Calculated properties

Calculations on Mg3CdSe4 (I-42m) with r²SCAN+rVV10 yield a net magnetic moment of 0.00 μB per atom.